crystal & space group & system & method & surface energy [J/m²] \\
\hline
rhombohedral TiHfC & #160 & (11$\bar{2}$0) face, slab thickness = 6.3 Å & DFT (PBEsol) & 3.02 \\
pyrite-type stannic oxide & #205 & (001) face, slab thickness = 5.1 Å & rigid-ion Morse (force field) & 2.15 \\